First-principles data

| Formula | Space group | Case | Functional | Remark | Surface energy [J/m²] | observed |
|---|---|---|---|---|---|---|
| orthorhombic Al$_3$PAsSb (010) | Imm2 | thickness t = 4.1 Å | DFT-PBE | - | 0.54 | - |
| hexagonal zinc tin nitride (11$\bar{2}$0) | P$\bar{6}$m2 | thickness t = 5.5 Å | DFT-PBE | - | 0.90 | - |
| wurtzite gallium monoarsenide (11$\bar{2}$0) | P6$_3$mc | thickness t = 10.2 Å | RPBE | doubtful: it includes the strain energy of another functional's geometry | 0.40 | GaAs (zinc-blende, F-43m): surface energy = 0.86 J/m² ((110) face) |
| orthorhombic Zr$_6$CN$_5$ (010) | Cmmm | thickness t = 6.9 Å | MACE-MPA-0 (machine-learned potential) | - | 1.48 | - |
| orthorhombic Fe$_2$CoPd (001) | Cmcm | thickness t = 8.1 Å | EAM (force field) | - | 1.65 | - |
| hexagonal Ti$_3$Ag (0001) | P6$_3$/mmc | thickness t = 9.6 Å | EAM (force field) | - | 1.21 | - |
| orthorhombic Ga$_2$AlAs$_2$Sb (100) | Pmn2$_1$ | thickness t = 8.2 Å | PET-OMAD-S (machine-learned potential) | - | 0.61 | - |
| monoclinic TiMoAl$_6$ (010) | C2/m | thickness t = 7.6 Å | EAM (force field) | - | 1.09 | - |
| monoclinic AlB$_2$N$_3$ (010) | Cc | thickness t = 12.1 Å | CHGNet 0.3.0 (machine-learned potential) | - | 1.16 | - |
| rhombohedral La$_2$ScAlO$_6$ (11$\bar{2}$0) | R$\bar{3}$ | thickness t = 5.6 Å | MACE-MPA-0 (machine-learned potential) | - | 0.94 | - |
| monoclinic ordered Ge$_{0.5}$Si$_{0.5}$O$_2$ (010) | P2$_1$/c | thickness t = 4.4 Å | DFT-r2SCAN | - | 1.18 | - |
| hexagonal cadmium(II) telluride (10$\bar{1}$0) | - | thickness t = 7.9 Å | RPBE+D3 | doubtful: it includes the strain energy of another functional's geometry | 0.24 | - |
| trigonal ordered Ga$_{0.5}$Al$_{0.5}$N (11$\bar{2}$0) | P3m1 | thickness t = 7.9 Å | r2SCAN+D3(BJ) | doubtful: it includes the strain energy of another functional's geometry | 2.45 | - |
| GaSb | I-4m2 | (100) surface, 13.6 Å film | LDA (VWN) | doubtful: it includes the strain energy of another functional's geometry | 0.51 | - |
| anti-rutile dititanium nitride (001) | - | thickness t = 4.5 Å | DFT-PBE | doubtful: it includes the strain energy of another functional's geometry | 2.63 | - |
| orthorhombic ordered Sn$_{0.5}$Ge$_{0.5}$N (010) | Ima2 | thickness t = 7.7 Å | SCAN | doubtful: it includes the strain energy of another functional's geometry | 1.18 | - |